First-principles data

## H atom adsorbed on Mo(110) at a H precoverage of 11.4 nm⁻², supercell area of 1.75 nm²
rev-vdW-DF2 results
minimum bond length from adsorbed-species hydrogen to surface molybdenum: 1.91 Å